Calculated properties

At the ωB97X-D3(BJ) level, Ru(CH$_{2}$CHCH$_{2}$)$_{2}$ + SiH$_{2}$Cl$_{2}$ → Ru(CH$_{2}$CHCH$_{2}$)$_{2}$(SiH$_{2}$Cl)Cl (gas phase, oxidative addition) (remark: a species has a lower, rearranged form) shows a reaction entropy ΔS$_{r}$ (298 K, 1 bar) of -184.9 J/(mol K) and a ΔZPVE from reactants to products of 12.8 kJ mol⁻¹. According to r2SCAN molecular dynamics, one impact of a neutral 25 eV Br atom on fluorinated monoclinic HfO2(-111), with 18.3 F per nm² (incident along the normal, on a line that passes 1.14 Å from F 1.0 Å above the top and 1.30 Å from Hf 0.5 Å below the top, slab at 0 K) (remark: not checked against measurements; one trajectory, not a mean) has a number of ruptured slab bonds left unhealed between the remaining atoms after relaxation of 1 and a newly formed bond count in the slab among the atoms that remain, after relaxation of 0.00. According to r2SCAN on r2SCAN+rVV10 geometries, a C atom (in C11H24HfN3, which has no bond to the surface; bonded to H, 2 C and Hf; one of 5 alike) of reacted HfCp(NMe2)3 (turned into C11H24HfN3 (with H from the slab, with no bond to the surface)) on TiN(111) with a complete O monolayer at the would-be N positions and 1/3 ML of H bound to O (adsorbed at a surface density of 0.62 × 10¹⁴ per cm²) (remark: an idealized termination; other products may be lower; the hole is probably overscreened in this small cell; a charge-transfer final state, so the main line may lie higher) has a Q$_{Bader}$ of C (final state, incl. core-hole charge) of -1.30 e and a screening electrons gained by the adsorbate with the core hole (Bader count, which overstates charge transfer) of 0.85. At the r2SCAN on HSE06 geometries level, rhodium on the zinc site (Rh$_\text{Zn}$) in wurtzite ZnO (P6$_{3}$mc) (charge 0, spin 3/2, about C3v symmetry, nucleus: O with 4 Zn at 1.96 to 1.98 Å, 4.99 Å from the atom with the most spin, mean of 3 alike) (remark: in a test radical the isotropic part was over 25% off the all-electron value) shows an isotropic ¹⁷O hyperfine constant A$_{iso}$ of -1.24 MHz and a ¹⁷O anisotropic hfi parameter (A∥ − a)/2 of -0.23 MHz.